Simulation summary

rhombohedral W4CoCu [R-3m, rhombohedral]; EAM (force field) (remark: doubtful: it relaxed to a cell whose proportions differ from the given one's by over 8%); C44 42.57 GPa; VRH Poisson's ratio 0.404; polycrystalline longitudinal sound velocity 4.332 km/s; transverse elastic wave velocity in the polycrystal 1.742 km/s; θ_D from elastic constants 228.0 K